Simulation summary

According to AM05, Si substituting for Ru in RuAl2 (space group I4/mmm) (1 in 9) has a calculated gap between filled and empty levels of 0.000 eV.

According to PBEsol, cubic MoLuRa2O6 (space group Fm-3m, no. 225) has a lowest optical phonon at the zone centre (negative if imaginary) of 89.78 cm⁻¹.

At the N12 level, neutral V(S) (site 3 of 3) in orthorhombic Zn6S5Se (space group C222, no. 21) (supercell size: 24 atoms, reference: pure elements) (remark: doubtful: it includes the strain energy of another functional's geometry) shows a defect formation energy of 3.75 eV.

According to rMS-RPBEl, neutral V(Y) (next to 4 As and 2 Sb) in orthorhombic Y4As3Sb (space group Cmmm, no. 65) (32 atoms/cell) has a density of states within about 0.4 eV of the Fermi level of 0.276 states/eV per atom.

According to WC, a (11-20) slab of GaPt2Mg4Ge (thickness: approx. 11 Å, indexing: ordered cell) has a work function of 3.97 eV.

According to HSE06, the (100) face of tetragonal Bi4Y5Te (space group I4/m, no. 87) (9.8 Å slab) has a calculated band gap of 0.00 eV.

According to HSE06, As(P) in monoclinic ZrAgPO5 (space group C2/c, no. 15) (on 1 of 4 sublattice sites) (remark: doubtful) has a substitution energy of 3.92 eV.

According to AM05, P(Si) (site 1 of 5) in trigonal Ti3Si5C8 (space group P3m1, no. 156) (P doping level: 5%) (remark: doubtful: the moment doesn't fit the electron count, so bands are partly filled on this k-mesh) has a net spin moment of the cell of 0.735 μB and a largest spin moment on one atom of 0.057 μB.

At the GAM level, monoclinic In2Ag6Au (space group C2/m, no. 12) shows a volume of 19.9 Å³/atom.

At the PET-OMat-S (machine-learned potential) level, rhombohedral SnCd4S4Se (space group R3m, no. 160) shows an elastic constant C44 of 29.72 GPa, a Poisson's ratio (Hill average) of 0.299, a longitudinal speed of sound in a polycrystal of 4.156 km/s, a transverse speed of sound in a polycrystal of 2.227 km/s and an elastic Debye temperature of 263.4 K.

At the SCAN level, a neutral N vacancy (site 4 of 4) in Al3GaN4 (space group P3m1) (32-atom cell) (remark: doubtful) shows a net spin moment of the cell of 0.188 μB and a largest spin moment on one atom of 0.013 μB.

Experimentally, ZnSiP2 (I-42d) has an electron mass of 0.11 m_e. According to PBEsol, ZnSiP2 (space group Fdd2) has a mean electron mass of 0.34 m_e.

According to HISS, the (001) face of orthorhombic TlAg2AsS4 (space group I222, no. 23) (12.1 Å slab) has a calculated band gap of 2.45 eV.

According to LDA, neutral V(Nb) in trigonal Al2NbTi5C4 (space group P3m1, no. 156) (48 atoms/cell) has a density of states within about 0.4 eV of the Fermi level of 0.374 states/eV per atom.

At the SOGGA level, the (311) face of cubic CuPd3 (space group Pm-3m, no. 221) (11.5 Å slab) shows a work function of 4.89 eV.

According to r2SCAN, the (100) surface of Ti2Nb5Mo (space group I4/mmm) (6.8 Å film) has a surface energy of 2.16 J/m2.

According to r2SCAN, Ir substituting for Pd (site 1 of 3) in Pd4Ni2Ge2Si (space group Amm2) (1 in 16) has a lattice constant a of 3.549 Å, a lattice constant b of 10.72 Å, a lattice constant c of 6.448 Å, a mean distance from the doped site to its 11 nearest neighbours of 2.697 Å and a change in volume per atom of 0.002 %.

At the HSE06 level, the (11-20) surface of TlAsF6 (space group R-3) (7.6 Å film) shows a mean distance to the nearest neighbour of 1.894 Å, a distance between the film's outermost nuclei of 6.435 Å and a shortest distance between two atoms of 1.726 Å.

According to r²SCAN-L, the (110) face of monoclinic AlAg2La8 (space group C2/m, no. 12) (14.8 Å slab) has a work function of 2.71 eV.

At the PBEsol level, Sc3BC3 (space group P4/mmm) shows a density of states within about 0.4 eV of the Fermi level of 0.273 states/eV per atom.

According to r2SCAN, a (100) slab of Rh5Ta4 (slab thickness ca. 8 Å, Miller indices {110} referred to the underlying cubic lattice) has a calculated band gap of 0.00 eV.

At the PBEsol level, orthorhombic Li2SiTeSe2 (space group Cmc21, no. 36) shows a mean electron mass of 0.51 m_e.

At the WC level, orthorhombic SrBa2Na3AsSb2 (space group Amm2, no. 38) shows a hole mass (harmonic mean over directions) of 0.236 m_e.

According to DD-r²SCANH, Mo(Ti) in tetragonal zinc orthotitanate (space group P4322, no. 95) (on 1 of 4 sublattice sites) has a calculated gap between filled and empty levels of 2.385 eV, a net spin moment of the cell of 2 μB and a largest spin moment on one atom of 1.680 μB.